{"formula": "BAs", "sg": "F-43m", "case": "Ti on B's site at the coherent twin boundary on (111), a rotation twin, charge +1, relative to its site in the bulk on the polar fault's lower-energy side", "xc": "PBEsol on rescaled r2SCAN geometries (VASP)", "remark": "not checked against measurements; uncertain by about 0.005 eV from the potential step across the fault", "site energy E_site in hexagonal (ABA) stacking at a distance of 1.1 Å from the central plane of the fault in the anion-face direction [eV]": 0.125, "segregation energy in a cubic-stacked layer 1.7 Å from the fault centre towards the cation face [eV]": -0.238}
{"formula": "beta-Ga2O3", "case": "Ag substitutional on Ga (Ag_Ga), charge +1, spin 1/2, on the Ga site with 6 O at a mean 2.00 Å, about C1 symmetry, nucleus: Ag with 6 O at 1.98 to 2.22 Å, part of the defect, 2.15 Å from the atom with the most spin", "xc": "HSE06", "remark": "transition-metal guests' couplings missed their lab check; the orbital term is left out, and may be large", "silver-107 anisotropic hyperfine interaction parameter b (with A∥ = a + 2b) [MHz]": -22.6}
{"formula": "NiSi", "sg": "Pnma", "case": "F-O pair (F off-centre on a vacant Si site and O off-centre on a vacant Ni site), MnP type structure, 96-site supercell, 4.93 Å apart, on lattice sites 3.75 Å apart, sharing no host neighbours, F beside 3 Ni, O beside 3 Si", "xc": "r2SCAN", "closest O-Si contact [Å]": 1.74, "off-centre shift of oxygen relative to its lattice site [Å]": 1.17}
{"formula": "SiO2/Si0.5Ge0.5(001) system with the in-plane lattice parameter fixed to that of Si", "case": "O atom (bonded to 2 Si at 1.63 to 1.64 Å with an angle of 132°; 2.5 Å from the defect's centre; 2.8 Å into the amorphous SiO2 from the interface) at an O vacancy (charge 0; 2.7 Å into the amorphous SiO2 from the interface) in a stack", "xc": "HSE06 ΔSCF", "remark": "atoms' shifts narrowly missed their lab check; one small model of the interface; the alloy is an ordered stand-in", "O 1s BE shift vs. the same atom without the defect [eV]": -0.31}
{"formula": "OsAl", "sg": "Pm-3m", "case": "free-standing 3.15 nm thick (100) film, 21 atomic layers, both faces Al-terminated, 300 K, current along [010]", "xc": "PBEsol on rescaled r2SCAN geometries", "remark": "not checked against measurements", "ballistic-limit G/W [G₀/nm]": 45.9, "conductance per unit cross-section in the ballistic limit [×10¹⁵ S/m²]": 1.13, "ballistic conductance per unit area relative to bulk": 0.894, "electrical conductivity normalized to the bulk value for the same constant relaxation time": 0.817}
{"formula": "Si3H8(a) → SiH3SiH2(a) + SiH3(a) on Si-terminated NbSi2(10-12) with 7.8 adsorbed CH3O per nm²", "case": "slab area 1.53 × 10⁻¹⁴ cm² per cell", "xc": "RPBE//rev-vdW-DF2", "remark": "the surface itself rearranges; only an estimate, as no saddle converged; it binds differently on the clean surface; the clean surface's value is doubtful", "transition-state energy relative to that on the clean surface, both referenced to the gas phase [eV]": 3.12}
{"formula": "hydroxylated α-Al2O3(0001), with 15.3 bridging OH per nm²", "case": "reaction O-AlMeCl* + H2O2 → O-AlCl(OMe)* + H2O (oxidant's insertion; following O-H* + AlMe2Cl → O-AlMeCl* + CH4; the grafted Al is bonded to one O and two OH of the surface), 1.37 nm² cell", "xc": "r2SCAN+rVV10", "change in zero-point energy upon adsorption, before any reaction [eV]": 0.08, "ZPE correction to the reaction energy from separated reactants to separated products [eV]": 0.05}
{"formula": "Si dangling bond (backed by three O) with B in place of the Si near the interface of SiO2 on Si0.75Ge0.25(001) strained to Si", "case": "distance from interface 2 into the amorphous SiO2: 3.6 Å", "xc": "r2SCAN", "remark": "one site in one model; not checked against measurements", "passivation reaction energy (negative if exothermic) exchanging atoms with α-rhombohedral B and Si (Fermi level at mid-gap of Si0.75Ge0.25) [eV]": -0.96}
{"formula": "diffusion of the pair of substitutional Ni and a vacancy on Ti sites in bulk C54 TiSi2", "xc": "RPBE", "remark": "not checked against measurements", "migration energy [eV]": 3.74}
{"formula": "an O vacancy with added 2 H near the interface of orthorhombic Hf0.5Zr0.5O2(100) on amorphous SiO2", "case": "5.9 Å into the orthorhombic Hf0.5Zr0.5O2 from interface 1", "xc": "HSE06", "remark": "one site in one model", "net spin magnetic moment in charge state -3 [Bohr magnetons]": 1, "Hirshfeld spin moment of the Zr atom carrying the most spin, charge state -3 [Bohr magnetons]": 0.40}
{"formula": "dissociation of adsorbed Al(CH3CH(CH2)CH3)2(EtCp) into Al(CH3CH(CH2)CH3)(EtCp) and CH3CH(CH2)CH3, both adsorbed, on Al-terminated NiAl(100)", "xc": "optB88-vdW//rev-vdW-DF2", "remark": "the same calculation in rev-vdW-DF2 missed its lab check; no saddle was found on the path", "apparent barrier along the proposed path, referenced to the gas-phase reactant [eV]": -3.02}
{"formula": "the aqueous oxidation of the Si-Ge bond of SiH3-GeH3 (a cluster model of SiGe) by H2O2 with F⁻", "case": "3 further explicit waters, etchant at 1 mol/L, its parts already together, multistep oxidation", "xc": "ωB97M-V/SMD//B3LYP-D4", "remark": "this method missed its lab check", "electronic energy change on forming the reactant complex from the isolated reactants [kJ mol⁻¹]": -17.2, "electronic energy of the first saddle point (Si–O bond making with 2 H transfers) relative to the separated-reactant asymptote [kJ mol⁻¹]": 36.7, "electronic energy of the intermediate (IM, adduct) relative to the separated-reactant asymptote [kJ mol⁻¹]": 27.9, "ΔE(TS2) relative to separated reactants, Ge-O formation with Si-Ge and O-O cleavage and H transfer [kJ mol⁻¹]": 63.5, "ΔE_elec of the product complex vs. separated reactants [kJ mol⁻¹]": -450.2}
{"formula": "HCOOH* → HCOO* + H* on Ir(111) with 1.9 hfac ligands per nm² preadsorbed", "case": "1.61 nm² cell, hfac: hexafluoroacetylacetonate", "xc": "optB88-vdW//rev-vdW-DF2", "remark": "the same calculation in rev-vdW-DF2 missed its lab check on clean surfaces' barriers", "activation energy (Ea) relative to the adsorbed reactant state [eV]": 0.47, "Ea of the reverse step, with the products adsorbed apart as the reference [eV]": 1.05}
{"formula": "zircon (ZrSiO4)", "case": "H–F defect pair (H_i–F_O), charge -1, spin 1/2, about C1 symmetry, nucleus: F with 1 Si at 1.96 Å, 1 H at 2.03 Å and 2 Zr at 2.25 to 2.30 Å, part of the defect, 2.3 Å from the atom with the most spin", "xc": "PBEsol on HSE06 geometries", "remark": "in a test radical the isotropic part was over 25% off the all-electron value", "isotropic part of the fluorine-19 hyperfine coupling [MHz]": 10.8, "anisotropic ¹⁹F hyperfine constant b (A∥ = a + 2b) [MHz]": 15.7}
{"formula": "luzonite-type AlGa3As4", "case": "Mo interstitial (Mo_i), alloy with ordered site occupancies", "xc": "DD-RSH-CAM", "remark": "a lower state may be missing; this method missed its lab check", "maximum stable charge state [e]": 2, "q_min (lowest stable charge state) [e]": 0.00}
{"formula": "monoclinic HfO2", "sg": "P21/c", "case": "Si on Hf's site next to interstitial N, charge +2, spin 1/2, about C1 symmetry, nucleus: O with 1 Si at 1.64 Å and 2 Hf at 2.08 to 2.15 Å, 2.68 Å from the atom with the most spin", "xc": "HSE06", "p-projected spin magnetization within the atom's PAW sphere [electrons]": 0.010}
{"formula": "amorphous ternary oxide containing indium and gallium in a mole ratio of 1 to 5", "case": "O atom (bonded to 2 Ga; 3.60 Å from the defect) at an O vacancy (charge 0; the missing O was bonded to 1 In and 2 Ga; nearest metals In at 1.4 Å, Ga at 1.5 Å, Ga at 2.5 Å, In at 3.4 Å and Ga at 3.6 Å)", "xc": "LAK on r2SCAN geometries", "remark": "such values missed their lab check; a learned potential made the glass; the sign means little, as η is near 1", "¹⁷O quadrupole coupling constant (C_Q) [MHz]": -4.23}
{"formula": "zinc blende GaN with Zn on 16.7% of the cation sites and Ge on 16.7% of the cation sites", "case": "stress-free, one quasi-random Ga32Zn8Ge8N48 cell", "xc": "r2SCAN", "remark": "not checked against measurements", "total energy relative to the wurtzite structure [meV per formula unit]": -11.2}
{"formula": "Ag at the interface of a Σ13 (431)[-111] symmetric tilt bicrystal of fcc Cu", "case": "1.02 at/nm² of solute", "xc": "r2SCAN", "remark": "this method missed its lab check", "lowest segregation energy E_seg,min with respect to the most stable solute site in bulk Cu (negative if bound) [eV]": -0.64}
{"formula": "cleavage of CH3CHCH3* into CH3CHCH2* and H* on the Al/Cu-terminated (101) surface of θ-phase CuAl2", "xc": "harmonic transition-state theory on r2SCAN+rVV10//rev-vdW-DF2", "remark": "the same calculation in rev-vdW-DF2 missed its lab check on barriers", "log10 of the forward rate constant in s⁻¹ at 200 °C": -1.6, "log10 of the forward rate constant in s⁻¹ at 300 °C": 1.0, "log10 of the forward rate constant in s⁻¹ at 400 °C": 2.8, "log10 kb (s⁻¹ per site, unit coverages) at 300 °C": 6.3}
{"formula": "sublimation Al3(C6H18PSi2)3H6(s) → Al3(C6H18PSi2)3H6(g) (C6H18PSi2 has SMILES C[Si](C)(C)[P-][Si](C)(C)C)", "case": "molecular crystal, space group P63", "xc": "PBE0-D4//rev-vdW-DF2", "remark": "the same calculation in rev-vdW-DF2 missed its lab check on differences between like compounds", "ΔE_sub (static, no vibrations) [kJ mol⁻¹]": 143.1, "ΔH_sub(298 K) [kJ mol⁻¹]": 139.1, "DFT-D4 dispersion term in the electronic sublimation energy [kJ mol⁻¹]": 159.8}
{"formula": "surface reaction Ru(OH)_ads → RuO_ads + H_ads on RuAl(110), Al/Ru termination", "xc": "RPBE//rev-vdW-DF2", "activation energy (Ea) relative to the adsorbed reactant state [eV]": 1.21}
{"formula": "4H-SiC(000-1) slab whose top C atoms each carry one H, after adsorbing 8.1 H per nm²", "case": "reaction 1/2 H2(g) → H(surface), periodic surface cell, 0.98 nm² in area", "xc": "rev-vdW-DF2//r2SCAN+rVV10", "remark": "r2SCAN+rVV10 missed its lab check on metals; a rebuilt layer, which a real surface needn't reach; on the hexagonally stacked one of this polytype's two terraces", "average reaction energy from zero to this coverage [eV]": 0.16, "average reaction energy from 6.1 per nm² to this coverage [eV]": 0.31}
{"formula": "Zn0.67Mg0.33O (wurtzite), Ge content 4.17% of cation sites, compensating cation vacancies 4.17% of cation sites", "case": "zero external stress, random alloy modelled by one Zn28Mg16Ge2O48 SQS", "xc": "r2SCAN+rVV10", "(Z*11 + Z*22)/2 of Zn, mean, with axis 3 along c [e]": 2.00, "mean Z*∥(Zn), parallel to c [e]": 2.05, "(Z*11 + Z*22)/2 of Mg, mean, with axis 3 along c [e]": 1.89, "mean Z*∥(Mg), parallel to c [e]": 1.98, "(Z*11 + Z*22)/2 of Ge, mean, with axis 3 along c [e]": 3.15, "mean Z*∥(Ge), parallel to c [e]": 3.27}